DFT results

At the PET-MAD-S 1.6 (machine-learned potential) level, YSc4N5 (Immm) (-3% biaxial strain in the (100) plane) shows an energy relative to the unstrained cell of 31.24 meV/atom and a mean in-plane stress, positive in tension of -14.71 GPa.

According to SevenNet-0+D3(BJ) (machine-learned potential), HfTi3O8 (P2/m) (-1.5% biaxial strain in the (100) plane, other dimensions held) has an energy relative to the unstrained cell of 7.989 meV/atom and a mean in-plane stress, positive in tension of -7.881 GPa.

According to rSCAN, SnSi3 (Fmm2) (+1.8% shear strain between [100] and [001]) has an energy relative to the unstrained cell of 1.085 meV/atom and a shear stress of 0.781 GPa.

According to PBEsol, a sheet of WS2 (+3% biaxial strain in its plane) has an energy relative to the unstrained cell of 27.40 meV/atom and a mean in-plane stress, positive in tension of 4.974 N/m.